Simulation summary

HCN adsorbate on Ir(100) / detailed balance with unit sticking on RPBE//rev-vdW-DF2 (remark: the same calculation in rev-vdW-DF2 missed its lab check on binding energies) / log10 of the desorption rate constant in s⁻¹ at 200 °C 1.9 / log10 of the desorption rate constant in s⁻¹ at 300 °C 4.6 / log10 of the desorption rate constant in s⁻¹ at 400 °C 6.4
Si–N bond-breaking reaction between OH⁻ and a cluster mimicking silicon nitride (Si(OH)3-NHSiH3) under aqueous conditions, 1 further explicit water, etchant at 1 mol/L, associative path / ωB97M-V/C-PCM//B3LYP-D4 (remark: this method missed its lab check; with so few waters the barrier may be far off; ωB97M-V's Si-N barriers are far below those from measured etch rates) / Gibbs free energy barrier at 25 °C (largest rise from the reactants or any preceding minimum) 53.1 kJ mol⁻¹ / log10(k_Eyring/s⁻¹) per bond at 25 °C with 1 mol/L etchant 3.5
gas-phase oxidative addition of N2H4 to RhH(CO)3 to form RhH(NH2)2(CO)3 / ωB97X-D3(BJ) (remark: spin-contaminated) / activation entropy at 298 K and 1 bar relative to the separated reactants on the singlet surface -124.0 J/(mol K) / zero-point energy correction to the activation enthalpy from separated reactants (singlet pathway) -9.5 kJ mol⁻¹
fluorinated m-HfO2(-111) (18.3 F/nm²), one impact of a neutral 25 eV Ar atom, incident at 30° from the normal, on a line that passes 1.72 Å from F 1.0 Å above the top and 1.09 Å from Hf 0.5 Å below the top, slab at 0 K, depths below the host's highest atom, negative above it / r2SCAN molecular dynamics (remark: one trajectory, not a mean) / depth of the projectile at t = 1.2 fs -3.99 Å / depth of the projectile at t = 7.1 fs -3.42 Å / depth of the projectile at t = 13 fs -2.87 Å / depth of the projectile at t = 19 fs -2.32 Å / depth of the projectile at t = 25.1 fs -1.81 Å / depth of the projectile at t = 31.5 fs -1.36 Å
amorphous SiO2 with 4.1 OH/nm², band of the symmetric Si-O stretch of O bonded to two Si (mixed with the Si-C stretch of CH2 bonded to C and Si; the lower in wavenumber of 2 such; one mode per cell) at the reacting site after the step O-H* + O-Si(nPr)Cl2* → (O)2Si(nPr)Cl* + HCl (earlier: Si(nPr)Cl3 binds at O-H and loses Cl as HCl), 1.5 nm² cell / r2SCAN+rVV10 (remark: one small patch, and a learned potential made the glass; the product may have lower forms) / ⟨d⟩ of the stretching bonds 1.645 Å / Cartesian harmonic force constant k coupling the two atoms along their bond 22.7 eV/Å²
In-Ga-Zn oxide (amorphous, 3:1:1 metal atomic ratio), O atom (bonded to 2 In and 2 Ga; 2.81 Å from the defect) at an O vacancy (charge 0; the missing O was bonded to 1 In and 2 Ga; nearest metals In at 1.4 Å, Ga at 1.8 Å, Ga at 2.3 Å, In at 3.5 Å and In at 3.5 Å) / DFT (r2SCAN) (remark: not checked against measurements; a learned potential made the glass; it may ionize in a larger cell; with the core hole its sign may differ) / O 1s binding energy shift without final-state effects, relative to the O average in the defect-free film 0.48 eV / initial-state O 1s core-level binding energy shift relative to the same atom in the defect-free structure 0.14 eV
periclase (magnesium oxide), pair made of a substitutional Ti impurity at the Mg site and a substitutional Li impurity at the Mg site, in its lowest form at each charge / DFT (r2SCAN) (remark: not checked against measurements) / (0/−1) charge transition level above the VBM 4.68 eV / rate of change with pressure of E_T − E_V for the (0/-1) level 19 meV/GPa / pressure derivative of the (0/-1) level depth below the conduction-band minimum 42 meV/GPa
CO adsorbed on Ge(100)-(2×1), with one SH and one H on each dimer, and every SH on the same side of the row, coverage 0.78 per nm², intact / r2SCAN+rVV10 / shortest non-bonded adsorbate C to surface Ge distance 3.51 Å / largest change in C-O bond length on adsorption 0.001 Å
bare Si0.5Ge0.5(100), with buckled dimers (p(2×2)), surface Si atom (bonded to Si and 2 Ge, and to Cl of the adsorbate; 0.7 Å below the adsorbate-free surface's top heavy atom) beside intact adsorbed HfCl4, coverage 0.82 per nm² / r2SCAN+rVV10 (remark: one random arrangement of the alloy) / length of the Si–Si bond 2.33 Å / smallest bonded Si–Ge distance 2.39 Å / maximum Si–Ge bond length 2.46 Å / surface–adsorbate Si–Cl bond length 2.31 Å
amorphous MgSiO3 network, reaction Mg-O + NH3 → Mg-NH2 + H-O of one molecule with one Mg-O bond, at one 1.88 Å bond picked for a low product, with the attacked Mg bonded to 4 O, and the leaving O to 1 Si and 2 Mg at angles of 118° and 119° to the bond / r2SCAN+rVV10 (remark: barely checked against measurements; a learned potential made the glass; other bonds change too; probably about 0.2 eV too low, to judge by coupled cluster on molecules; the search is unsure in glasses with a metal; the attacked bond doesn't fully break) / reaction barrier measured from the free molecule and the empty glass 0.99 eV / reaction barrier measured from the molecule's most stable state beside the bond 2.21 eV
amorphous Si3N4 with NH2 and NH surface densities of 4.3 and 4.3 nm⁻², respectively, F atom (bonded to Si of the surface) of reacted hexafluorobutadiene (split into C4F5 (on N) and F (on Si)), coverage 0.86 per nm² / PBEsol ΔSCF on r2SCAN+rVV10 geometries (remark: not checked against measurements; one small patch, and a learned potential made the glass; the surface is metastable, as it has a lower form; other products may be lower) / ΔBE F 1s vs. gaseous C4F6 reference (F bonded to C, r(F–C) 1.31 Å) -5.10 eV
calcium-doped wurtzite ZnO (50% of cation sites), stress-free, one quasi-random Zn24Ca24O48 cell, single domain / DFT (PBEsol) (remark: not checked against measurements) / piezoelectric modulus e33 2.53 C m⁻² / piezoelectric modulus e31 -0.54 C m⁻² / piezoelectric modulus e15 -0.22 C m⁻² / effective thin-film piezoelectric coefficient e31,f -2.93 C m⁻²
a bilayer of HfSSe (Se-Hf-S from the bottom) on ZrS2 in AbC AbC stacking, sites lettered from the bottom, anions in capitals, strained to a common lattice / HSE06 on r2SCAN+rVV10 geometries (remark: not checked against measurements) / calculated energy band gap 1.29 eV
reactant complex of the gas-phase ligand exchange YCp3 + Al(CH3)3 → Y(CH3)Cp2 + Al(CH3)2Cp, singlet / ωB97X-D3(BJ) / Al-C internuclear distance for the bond formed in going from reactants to products 2.45 Å / Al–C Mayer BO (bond made in the reaction) 0.28
In-Ga-Zn oxide (amorphous, 2:3:1 metal atomic ratio), In atom (with a share of the trapped electrons; neighbours O at 2.18, 2.21, 2.22 and 2.22 Å; H at 2.14 Å; nearest metal Ga at 2.60 Å; 1.55 Å from the defect) at an O vacancy holding one H (charge -1; as H on metal; the missing O was bonded to 1 In, 2 Ga and 1 Zn; nearest metals In at 1.6 Å, Ga at 2.0 Å, Ga at 2.1 Å, Zn at 2.7 Å and Ga at 3.5 Å) / HSE06 on r2SCAN geometries (remark: such values missed their lab check, which had only other elements; a learned potential made the glass; it may ionize in a larger cell; metals trap two of the electrons, and in HSE06 such forms are almost never as stable as charge +1) / C_Q (e²qQ/h) of ¹¹⁵In -252 MHz / electric field gradient asymmetry parameter 0.54
alpha-Al2O3 (R-3c), interstitial Co, charge +1, 2 unpaired electrons, no free-carrier scattering, averaged over directions / PBEsol (partly with r2SCAN force constants) + T-matrix and Boltzmann transport (remark: the same calculation in r2SCAN missed its lab check on dopants that give free carriers; the defect's scattering is probably a little low; leaves out scattering by the defect's spin or reorientation) / phonon thermal conductivity at 300 K and a defect density of 1 × 10¹⁷ cm⁻³ 36.4 W m⁻¹ K⁻¹ / phonon thermal conductivity at 300 K and a defect density of 1 × 10¹⁸ cm⁻³ 36.3 W m⁻¹ K⁻¹ / lattice thermal conductivity κ_l (300 K, 1e19 defects/cm³) 35.1 W m⁻¹ K⁻¹ / k_ph (300 K, defect conc. 1e20 cm⁻³) 28.0 W m⁻¹ K⁻¹ / lattice thermal conductivity κ_L (300 K, 1e21 defects/cm³) 14.6 W m⁻¹ K⁻¹
Cl on O's site in amorphous InGaZnO4 of low density (5.24 g/cm³), at an O site originally bonded to Ga at 1.81 Å, Ga at 1.86 Å, Zn at 2.00 Å / HSE06 (relaxed in HSE06) (remark: a learned potential made the glass; not checked against measurements; one site in one model; a lower form exists) / Fermi level, counted upwards from the conduction band minimum, at which the ion takes two electrons and parts into a neutral O vacancy and a distant ion (charge +1) 0.40 eV
HCHO on η2-CuAl(001), Al/Cu termination, axes chosen so that b < c < a / rev-vdW-DF2 (remark: this method missed its lab check on binding energies) / ΔG_ads (harmonic approximation, 200 °C, 10 Pa) -0.90 eV / ΔG_ads (harmonic approximation, 300 °C, 10 Pa) -0.65 eV / ΔG_ads (harmonic approximation, 400 °C, 10 Pa) -0.40 eV
wurtzite aluminum nitride (P63mc), pair made of a vacant N site and a substitutional Hf impurity at the Al site, charge -1, spin 1/2, about C1 symmetry, nucleus: Al with 3 N at 1.93 to 1.96 Å, 2.84 Å from the atom with the most spin / hybrid DFT (HSE06) (remark: the isotropic part lacks core polarization) / principal ²⁷Al hyperfine coupling of smallest magnitude 173 MHz / intermediate-magnitude principal value of the ²⁷Al hyperfine tensor 179 MHz / aluminum-27 A-tensor principal value with the largest magnitude 219 MHz
reaction Cu(P(CH3)3)(acac)* → Cu(CH3C(O)CHC(CH2)O)(P(CH3)3)* + H* on Al-terminated θ-CuAl2(001) precovered with 15.9 Al per nm², 1.83 nm² cell, acac: acetylacetonate / RPBE//rev-vdW-DF2 (remark: the surface itself rearranges; the clean surface was searched harder than the layer; it binds differently on the clean surface) / difference in gas-referenced transition-state energy between the covered and clean surfaces (covered − clean) 0.34 eV
anatase (titanium dioxide), pair made of a vacant O site and a substitutional S impurity at the O site, in the lowest form on its migration path / hybrid DFT (HSE06) (remark: a rival form or path lies close; not checked against measurements) / lowest principal value of the elastic dipole tensor for q = +2, E_F = E_VBM (positive = expansive) 12.9 eV / intermediate principal double-force moment of the defect (elastic dipole, positive = expansive), charge +2, Fermi level at the top of the valence band 17.3 eV / largest elastic dipole eigenvalue at charge +2, Fermi energy at the valence-band maximum (positive if the lattice expands) 21.6 eV
β-gallium oxide, pair made of a vacant Ga site and a substitutional F impurity at the O site, charge 0, spin 1, on the Ga site with 4 O at a mean 1.84 Å and the O site with 3 Ga at a mean 1.91 Å, about C1 symmetry, nucleus: F with 2 Ga at 1.95 to 1.97 Å, part of the defect, 7.39 Å from the atom with the most spin / PBEsol on HSE06 geometries (remark: in a test radical the isotropic part was over 25% off the all-electron value) / isotropic ¹⁹F hyperfine coupling constant -0.11 MHz / anisotropic ¹⁹F hyperfine constant b (A∥ = a + 2b) 1.10 MHz
SiH3N(CH3)2* → SiH2N(CH3)2* + H* elementary reaction on Si-terminated MnP-type RhSi ((011) facet, axes b < a < c) with an F precoverage of 10.1 per nm², 1.58 nm² cell / rev-vdW-DF2 (remark: this method missed its lab check on clean surfaces' barriers; the layer has a lower arrangement that the search missed; the surface itself rearranges; counts from the reactant's rearranged layer; may include a further rebuilding of the surface; it binds differently on the clean surface) / difference in gas-referenced transition-state energy between the covered and clean surfaces (covered − clean) 0.92 eV
tetragonal strontium titanate, substitutional vanadium impurity at the Ti site, net spin 1 μB at charge 0 and 2 μB at charge -1 / DFT (r2SCAN) (remark: depends on the cell's size; may include a distortion of the host itself; this method missed its lab check) / (0/−1) charge transition level above the VBM 2.03 eV / (0/−1) charge transition level below the CBM 0.27 eV
amorphous gallium zinc oxide with an atomic Ga:Zn ratio of 1:5, O atom (neighbours Ga at 1.84 Å (which has 4 O), Zn at 1.93 Å (4 O), Zn at 1.96 Å (4 O); 3.05 Å from the defect) at an O vacancy holding one H (charge +1; as H on metal; the missing O was bonded to 4 Zn; nearest metals Zn at 1.9 Å, Zn at 2.0 Å, Zn at 2.0 Å, Zn at 2.4 Å and Zn at 3.1 Å) / DFT (r2SCAN) (remark: not checked against measurements; a learned potential made the glass; without the cell's charged background, about 0.2 eV higher per unit of positive charge; with the core hole its sign may differ) / O 1s binding energy shift without final-state effects, relative to the O average in the defect-free film -0.05 eV / initial-state O 1s core-level binding energy shift relative to the same atom in the defect-free structure -0.52 eV
In-Ga-Zn oxide (amorphous, 1:3:6 metal atomic ratio), Zn atom (bonded to 4 O; to 5 O without the defect; 3.65 Å from the defect) at interstitial H (charge -1; as a hydroxyl; nearest metals Zn at 2.5 Å, Zn at 2.6 Å, In at 2.7 Å, In at 2.8 Å and In at 3.1 Å) / LAK on r2SCAN geometries (remark: such values missed their lab check; a learned potential made the glass; metals trap two of the electrons, and in HSE06 such forms are almost never as stable as charge +1) / ⁶⁷Zn quadrupole coupling constant (C_Q) 26.0 MHz
elementary step Si2H6* → 2 SiH3* over Ru(0001) in the presence of 2.5 coadsorbed acac ligands per nm², 1.59 nm² cell, acac: acetylacetonate / RPBE//rev-vdW-DF2 (remark: an adsorbate has partly split; an adsorbed state may be short-lived; it may split as it lands; the top lies below the separated reactants or products) / energy barrier for the surface reaction from the adsorbed initial state -0.13 eV
H interstitial near the Si(001) interface with HfSiO4, 0.6 Å into the Si from interface 1, the upper (001) face of Si against HfSiO4, bonded to 1 O at charge +1, bonded to 2 Hf at charge -1, Fermi level at the VBM of Si, against H2 molecules / DFT (r2SCAN) (remark: one site in one model; not checked against measurements) / formation energy of the 0 charge state 1.43 eV
monoclinic ZrO2 (P21/c), Al on Zr's site next to Y on Zr's site, charge -2, atom: O with 1 Al at 1.87 Å, 1 Zr at 2.08 Å and 1 Y at 2.25 Å, 1.9 Å from the defect / DFT (r2SCAN) / ground-state partial charge on oxygen from Bader analysis -1.45 e / shift in the QTAIM atomic charge of O from its value in the defect-free crystal -0.15 e
4H-silicon carbide (P63mc), pair made of a substitutional O impurity at the C site and a substitutional Ga impurity at the Si site, 4H polytype, charge 0, spin 1/2, on the hexagonal site of Si and the quasi-cubic site of C, about C1 symmetry, nucleus: Ga with 3 C at 1.96 Å and 1 O at 2.15 Å, part of the defect, 3.37 Å from the atom with the most spin / hybrid DFT (HSE06) (remark: the isotropic part lacks core polarization) / ⁶⁹Ga principal hyperfine coupling constant (smallest in magnitude) 15.5 MHz / ⁶⁹Ga A-tensor eigenvalue of intermediate magnitude 17.3 MHz / ⁶⁹Ga principal hyperfine coupling constant (largest in magnitude) 44.3 MHz
zinc blende gallium arsenide (F-43m), pair made of a Ga antisite on the As site and a Ga antisite on the As site, charge +1, spin 1/2, about Cs symmetry, nucleus: Ga with 5 Ga at 2.38 to 2.91 Å, part of the defect, 2.91 Å from the atom with the most spin / PBEsol on HSE06 geometries (remark: the ground state is unsure) / ∫(ρ↑ − ρ↓) dV over the atom's Voronoi cell -0.002 electrons
the reaction Mo((CH3)3CN)2(N(CH3)2)2* → Mo((CH3)3CN)2(CH3NCH2)(N(CH3)2)* + H* on Mo(110) precovered with 9.1 CO per nm², 1.75 nm² cell / RPBE//rev-vdW-DF2 (remark: it binds differently on the clean surface) / difference in gas-referenced transition-state energy between the covered and clean surfaces (covered − clean) 2.22 eV